{"compound": "amorphous In-Ga-O with In:Ga = 2:1", "system": "O atom (bonded to 2 In and 1 Ga; 3.91 Å from the defect) at interstitial H (charge -1; as a hydroxyl; nearest metals In at 2.4 Å, In at 2.5 Å, In at 2.6 Å, Ga at 2.8 Å and In at 3.1 Å)", "method": "LAK on r²SCAN geometries", "remark": "such values missed their lab check; a learned potential made the glass; the structure isn't a minimum in HSE06; it may ionize in a larger cell; metals trap two of the electrons, and in HSE06 such forms are almost never as stable as charge +1", "quadrupole coupling C_Q of ¹⁷O [MHz]": 4.56}
{"compound": "amorphous In-Zn-O with In:Zn = 1:5", "system": "O atom (bonded to 1 In and 3 Zn at 1.94 to 2.20 Å), non-defective cell, melt-quench realization 2", "method": "HSE06 on r²SCAN geometries", "remark": "such values missed their lab check; a learned potential made the glass; the sign means little, as η is near 1", "quadrupole coupling C_Q of ¹⁷O [MHz]": 1.88}
{"compound": "amorphous InGaZnO4 of low density (5.53 g/cm³)", "system": "O atom (bonded to 2 Ga and 1 Zn at 1.82 to 2.03 Å) (the higher in coupling of 2 such), defect-free, quenched sample 8", "method": "r²SCAN with semicore states", "remark": "such values missed their lab check; a learned potential made the glass", "quadrupole coupling C_Q of ¹⁷O [MHz]": 5.32}
{"compound": "a-In–Ga–Zn–O with cation ratio In:Ga:Zn = 3:1:1", "system": "O atom (bonded to 3 In and 1 Ga at 1.85 to 2.30 Å), non-defective cell, melt-quench realization 2", "method": "r2SCAN meta-GGA", "remark": "such values missed their lab check; a learned potential made the glass", "quadrupole coupling C_Q of ¹⁷O [MHz]": 3.24, "field-gradient asymmetry η": 0.07}
{"compound": "amorphous In-Ga-O with In:Ga = 1:2", "system": "O atom (bonded to 1 In and 2 Ga at 1.81 to 2.05 Å), non-defective cell, melt-quench realization 1", "method": "r²SCAN with semicore states", "remark": "such values missed their lab check; a learned potential made the glass", "quadrupole coupling C_Q of ¹⁷O [MHz]": 5.50}
{"compound": "a-In–Ga–Zn–O with cation ratio In:Ga:Zn = 4:2:3", "system": "O atom (bonded to 2 In and 2 Zn at 1.98 to 2.27 Å), non-defective cell, melt-quench realization 6", "method": "LAK on r²SCAN geometries", "remark": "such values missed their lab check; a learned potential made the glass", "quadrupole coupling C_Q of ¹⁷O [MHz]": -2.31}
{"compound": "a-In–Ga–Zn–O with cation ratio In:Ga:Zn = 1:3:6", "system": "O atom (bonded to 3 Zn; 3.76 Å from the defect) at interstitial H (charge -1; as H on metal; nearest metals Ga at 1.6 Å, Zn at 2.1 Å, In at 2.7 Å, Zn at 3.2 Å and Ga at 3.3 Å)", "method": "r2SCAN meta-GGA", "remark": "such values missed their lab check; a learned potential made the glass; usually not the lowest form at this charge; includes a lasting rearrangement of the glass", "quadrupole coupling C_Q of ¹⁷O [MHz]": 3.05, "field-gradient asymmetry η": 0.73}
{"compound": "a-In–Ga–Zn–O with cation ratio In:Ga:Zn = 1:2:1", "system": "O atom (bonded to 2 Ga and 2 Zn; 3.50 Å from the defect) at interstitial H (charge +1; as a hydroxyl; nearest metals Ga at 2.4 Å, Ga at 2.4 Å, Zn at 2.4 Å, Ga at 2.7 Å and Zn at 2.8 Å)", "method": "LAK on r²SCAN geometries", "remark": "such values missed their lab check; a learned potential made the glass; the sign means little, as η is near 1", "quadrupole coupling C_Q of ¹⁷O [MHz]": -2.17}
{"compound": "amorphous In-Zn oxide (In:Zn = 1:2)", "system": "O atom (of a hydroxyl; neighbours Zn at 1.98 Å (which has 4 O), Zn at 2.10 Å (5 O), Zn at 2.14 Å (5 O); H at 0.986 Å; 0.99 Å from the defect) at interstitial H (charge -1; as a hydroxyl; nearest metals Zn at 2.3 Å, Zn at 2.6 Å, Zn at 2.6 Å, Zn at 2.6 Å and Zn at 2.7 Å)", "method": "LAK on r²SCAN geometries", "remark": "such values missed their lab check; a learned potential made the glass; it may ionize in a larger cell; metals trap two of the electrons, and in HSE06 such forms are almost never as stable as charge +1; the sign means little, as η is near 1", "quadrupole coupling C_Q of ¹⁷O [MHz]": -5.30, "field-gradient asymmetry η": 0.83}
{"compound": "a-In–Ga–Zn–O with cation ratio In:Ga:Zn = 2:3:1", "system": "O atom (bonded to 1 In and 2 Ga; 2.64 Å from the defect) at interstitial H (charge -1; as a hydroxyl; nearest metals Zn at 2.5 Å, Ga at 2.5 Å, Ga at 2.6 Å, Ga at 2.8 Å and Ga at 3.2 Å)", "method": "r2SCAN meta-GGA", "remark": "such values missed their lab check; a learned potential made the glass; metals trap two of the electrons, and in HSE06 such forms are almost never as stable as charge +1", "quadrupole coupling C_Q of ¹⁷O [MHz]": 6.01, "field-gradient asymmetry η": 0.24}
{"compound": "amorphous In-Ga-Zn oxide (In:Ga:Zn = 4:1:1)", "system": "O atom (bonded to 2 In, 1 Ga and 1 Zn; 3.58 Å from the defect) at interstitial H (charge +1; as a hydroxyl; nearest metals In at 2.4 Å, In at 2.8 Å, In at 2.8 Å, In at 2.9 Å and Ga at 3.0 Å)", "method": "LAK on r²SCAN geometries", "remark": "such values missed their lab check; a learned potential made the glass", "quadrupole coupling C_Q of ¹⁷O [MHz]": -2.29}
{"compound": "amorphous Ga-Zn-O with Ga:Zn = 1:1", "system": "O atom (bonded to 2 Ga and 1 Zn; 2.96 Å from the defect) at an O vacancy holding one H (charge -1; as H on metal; the missing O was bonded to 1 Ga and 3 Zn; nearest metals Ga at 1.5 Å, Zn at 1.7 Å, Zn at 1.8 Å, Zn at 2.0 Å and Ga at 3.3 Å)", "method": "LAK on r²SCAN geometries", "remark": "such values missed their lab check; a learned potential made the glass; metals trap two of the electrons, and in HSE06 such forms are almost never as stable as charge +1; the sign means little, as η is near 1", "quadrupole coupling C_Q of ¹⁷O [MHz]": 4.57}